At the hybrid DFT (HSE06) level, Fe interstitial migration in orthorhombic Si<sub>2</sub>N<sub>2</sub>O (q=+2, unpaired electrons: 4) (remark: this method missed its lab check) shows a barrier height for migration in the [0 0 1] direction of 0.60 eV.

According to hybrid DFT (HSE06), Mg migration by the vacancy mechanism in MgO (rock-salt, charge -2) (remark: not checked against measurements) has a migration barrier for a nearest-neighbor hop of 2.97 Å of 2.02 eV.

According to hybrid DFT (HSE06), Sn migration by the interstitial mechanism in ZrO2 (monoclinic, charge +4) (remark: this method missed its lab check) has a barrier height for migration in the [1 0 1] direction of 2.06 eV.

At the DFT (r2SCAN) level, C interstitial migration in zinc-blende GaAs (q=0, unpaired electrons: 2) (remark: The search reached its limit of time before it had tried every likely hop, so a lower path is likelier than usual; If the spin changes on the way, to 0 unpaired electrons, the barrier in r2SCAN could be as low as 0.86 eV; If the spin changes on the way, to 0 unpaired electrons, the barrier in HSE06 could be as low as 0.87 eV) shows a 3D migration barrier of 1.09 eV.